Simulation summary

Crystal  Symmetry  Functional  Remark  Top optical phonon [cm⁻¹]
orthorhombic copper bismuth oxide (Cu3BiO6)  Cmmm, #65  SevenNet-l3i5 (machine-learned potential)  without LO-TO splitting  565